First-principles data

[r2SCAN+rVV10] BaZnF4(010) (Cmc2_1)/La2O2Te(103) (I4/mmm): work of separation = 0.566 J/m², shortest distance across = 2.61 Å, interface dipole = -0.607 eV
[r2SCAN+rVV10] TiTe2(0001) (P-3m1)/HfN(100) (Fm-3m): work of separation = 1.58 J/m², shortest distance across = 2.94 Å, contact potential = 2.81 eV
[r2SCAN+rVV10] Ni3S2(10-11) (R32)/LaPd3(100) (Pm-3m): work of separation = 2.38 J/m², shortest distance across = 2.62 Å, contact potential = 1.65 eV
[r2SCAN+rVV10] Cu2O(110) (Pn-3m)/K3AuO(110) (Pm-3m): work of separation = 1.47 J/m², shortest distance across = 1.79 Å, interface dipole = 3.24 eV
[r2SCAN+rVV10] K2SnCl6(100) (Fm-3m)/PbS(100) (Fm-3m), coincidence cell 3: work of separation = 0.239 J/m², shortest distance across = 3.23 Å, interface dipole = -0.593 eV
[r2SCAN+rVV10] Fm-3m NdTe(100) on P63/mmc MoSe2(0001) (remark: this method failed a lab check: work of separation): work of separation = 0.487 J/m²
[r2SCAN+rVV10] Li2AgSb(110) (F-43m)/GaAs(110) (F-43m): work of separation = 0.739 J/m², shortest distance across = 2.54 Å, interface dipole = -0.432 eV
[r2SCAN+rVV10] Fdd2 Sr3As4(110) on Pnnm FeAs2(101): work of separation = 1.20 J/m², shortest distance across = 2.39 Å, interface dipole = -2.19 eV
[r2SCAN+rVV10] TiN(001) on Li2SiO3(100) (lithium metasilicate structure) (remark: this method failed a lab check: a work of adhesion's change between two substrates): work of separation = 0.580 J/m², work of adhesion (at most twice the metal's surface energy) = 0.579 J/m², contact angle = 132 degrees
[r2SCAN+rVV10] Pd3Sn(100) (Pm-3m)/RbF(100) (Fm-3m) (remark: this method failed a lab check: work of separation): work of separation = 0.447 J/m²
[r2SCAN+rVV10] Ta(100) (Im-3m)/TaN(10-10) (P-6m2): work of separation = 3.93 J/m², shortest distance across = 2.07 Å, contact potential = -1.38 eV
[r2SCAN+rVV10] Nb3Te4(10-10) (P6_3/m)/TaN(100) (Fm-3m): work of separation = 1.65 J/m², shortest distance across = 2.08 Å, contact potential = 0.562 eV